First-principles data

oxidation by H₂O₂(aq) combined with F⁻ of the silicon-germanium bond in the SiH₂(OH)-GeH₃ cluster used to model SiGe, 3 extra waters included explicitly, relative to the preassociated etchant at 1 M, multistep oxidation path | ωB97M-V/C-PCM//B3LYP-D4 (remark: this method missed its lab check) | ΔG of the product complex vs. separated reactants (25 °C): -444.1 kJ/mol
aqueous cleavage of the Si-N bond of Si(OH)F₂-NHSiH₃ (a cluster model of silicon nitride) by the HO₂⁻ anion with its O-O bond intact, 3 additional explicit H₂O, etchant at 1 mol L⁻¹, associative reaction path | ωB97M-V/SMD//B3LYP-D4 (remark: this method missed its lab check) | ΔG of the product complex vs. separated reactants (25 °C): -59.7 kJ/mol
aqueous cleavage of the Sn-O bond of Sn(OH)3-OGa(OH)2(H2O) (a cluster model of an oxide of In, Ga, Zn or Sn, such as IGZO or ITO) by H2O2 (keeping its O-O bond), 3 additional explicit water molecules, 1 M etchant, pathway in which the metal first binds the incoming group | LC-ωPBE-D3(BJ)/SMD//B3LYP-D4 (remark: this method missed its lab check; includes the metal's uptake of water; the metal may hold too few waters; forms with a further bridge, which can be much lower, were left out) | ΔG of the product complex vs. separated reactants (25 °C): -34.2 kJ/mol
the aqueous cleavage of the Ta-O bond of TaO(OH)2-OTaO(OH)2 (a cluster model of Ta2O5) by H3PO4, 2 further explicit waters, etchant at 1 mol/L, a path on which the metal first binds the new group | LC-ωPBE-D3(BJ)/SMD//B3LYP-D4 (remark: this method missed its lab check; includes the metal's uptake of water; the metal may hold too few waters; forms with a further bridge, which can be much lower, were left out) | ΔG of the product complex vs. separated reactants (25 °C): -70.5 kJ/mol